{"compound": "monoclinic Au2RbCs3AsP", "space_group": "Pm", "system": "with the lattice vectors of Cs3KAu2AsP", "method": "DFT-PBEsol", "remark": "without LO-TO splitting", "top optical phonon [cm-1]": 298}
{"compound": "orthorhombic La2Br4ICl", "space_group": "Amm2", "system": "under 1 GPa pressure", "method": "HSE06+BSE", "remark": "doubtful", "binding energy of the lowest direct exciton [eV]": 0.734, "refractive index at 589 nm with excitons": 2.214}
{"compound": "cubic AuPtY2", "space_group": "Fm-3m", "method": "DFT-r2SCAN", "bulk modulus [GPa]": 108}
{"compound": "monoclinic Zr6Mo2TiN3", "space_group": "C2/m", "method": "N12", "calculated band gap [eV]": 0.0}